Computed values

Q: What does r²SCAN give for an arsenic dopant on an oxygen site in zirconium oxide (Pca21) (Wyckoff 4a site, coordinated by 3 Zr and 1 O, mean neighbour distance 2.23 Å)?
A: The Bader charge on As for defect charge state q = +5 is 1.71 e, the Bader charge on As for defect charge state q = +3 is 0.59 e, the Bader charge on As for defect charge state q = +1 is -0.32 e, the Bader charge on As for defect charge state q = 0 is -0.82 e and the Bader charge on As for defect charge state q = -1 is -1.21 e.

Q: What does r2SCAN+rVV10 give for As on Mo's site in 2H-MoSe2 (P63/mmc) (remark: this charge state isn't settled)?
A: The Bader charge on As for defect charge state q = +1 is 0.40 e and the Bader charge on As for defect charge state q = -2 is 0.45 e.

Q: What does r²SCAN give for an arsenic dopant on a strontium site in cubic strontium titanium oxide (Pm-3m)?
A: The Bader charge on As for defect charge state q = +1 is 1.81 e.

Task: estimate the r²SCAN result for arsenic at a substitutional site in cubic diamond (carbon).
Answer: Bader charge on As for defect charge state q = +1 1.73 e and Bader charge on As for defect charge state q = 0 1.67 e

Task: estimate the r²SCAN result for interstitial As in rutile GeO2 (P42/mnm) (remark: the guest may have taken a host atom's site).
Answer: Bader charge on As for defect charge state q = +5 2.95 e

Task: estimate the r2SCAN+rVV10 result for an arsenic dopant on an antimony site in aluminum antimonide.
Answer: Bader charge on As for defect charge state q = 0 -2.02 e

Q: What does r²SCAN give for As on F's site in rutile MgF2 (P42/mnm) (remark: this charge state isn't settled)?
A: The Bader charge on As for defect charge state q = +4 is 2.06 e, the Bader charge on As for defect charge state q = +3 is 1.42 e, the Bader charge on As for defect charge state q = +2 is 0.69 e, the Bader charge on As for defect charge state q = +1 is -0.02 e, the Bader charge on As for defect charge state q = 0 is -0.70 e and the Bader charge on As for defect charge state q = -1 is -1.44 e.

Task: estimate the r2SCAN+rVV10 result for an arsenic dopant on a bismuth site in rhombohedral bismuth(III) telluride (R-3m).
Answer: Bader charge on As for defect charge state q = 0 0.21 e